PtPd2NiSi3Ge [Pm] | PET-OMat-S (machine-learned potential) | incompressibility: 146 GPa
InGaAl2O6 [Cm] | SevenNet-l3i5 (machine-learned potential) | incompressibility: 154 GPa
As2Ga8N5P [Imm2] | MACE-MPA-0 (machine-learned potential) | incompressibility: 74 GPa
Ge2O6Sn [C2] | rigid-ion Morse (force field) | incompressibility: 9 GPa
Si4TiW [F222] | MACE-MPA-0 (machine-learned potential) | incompressibility: 215 GPa
C6Ta4TiW [C2/m] | SevenNet-0 (machine-learned potential) | incompressibility: 312 GPa
FeNiPt2 [Pmmm] | MACE-MPA-0 (machine-learned potential) | incompressibility: 214 GPa
simple cubic germanium | PBEsol | incompressibility: 79 GPa; vs experiment: Ge (Fd-3m): bulk modulus = 75.8 GPa
Al3Cu2In [Fmm2] | PET-OMat-S (machine-learned potential) | incompressibility: 83 GPa
SnGeS2Se2 [Pm] | PBE+D3(BJ) | incompressibility: 38 GPa
Cu2S3Se [Pm] | PET-OMAD-S (machine-learned potential) | incompressibility: 87 GPa
ScGeBiTe4 [R3m] | rev-vdW-DF2 | incompressibility: 36 GPa
Co3Nb2RuTi2 [Fmmm] | MACE-MPA-0 (machine-learned potential) (remark: doubtful: it relaxed to a cell whose proportions differ from the given one's by over 8%) | incompressibility: 176 GPa
diindium pentatelluride [I4/m] | PET-MAD-S 1.6 (machine-learned potential) | incompressibility: 16 GPa
Al4AsP3 [Cm] | PET-MAD-S 1.6 (machine-learned potential) | incompressibility: 76 GPa
Cd3Se3TeZn [R3m] | Stillinger-Weber (force field) | incompressibility: 55 GPa
dilithium chromate [Cmcm] | PET-OMAD-S (machine-learned potential) | incompressibility: 54 GPa
Si6Ti2W [C2/m] | PET-MAD-S 1.6 (machine-learned potential) | incompressibility: 143 GPa
MgS4Sc2 thiospinel | PBEsol | incompressibility: 75 GPa
AlAs2Ga2Sb [Imm2] | PET-OMAD-S (machine-learned potential) | incompressibility: 58 GPa
In3AlGaN5 [Cm] | PET-OMAD-S (machine-learned potential) | incompressibility: 150 GPa
ClFNa2 [P4/mmm] | PBE | incompressibility: 30 GPa
SnSi2Ge3 [P3m1] | PET-OMat-S (machine-learned potential) | incompressibility: 59 GPa
Br8CdLi2Na4 [I4/mmm] | SevenNet-l3i5+D3(BJ) (machine-learned potential) | incompressibility: 22 GPa